Calculated properties

| Crystal | Symmetry | Theory | Result |
|---|---|---|---|
| rubidium cadmium arsenide RbCdAs | P-6m2 | r2SCAN+rVV10 | volume 31.8 Å^3/atom |
| cesium thallium gallium fluoride Cs₂TlGaF₆ | Fm-3m | HSE06 | theoretical smallest valence-to-conduction band separation at the same k-point 6.63 eV |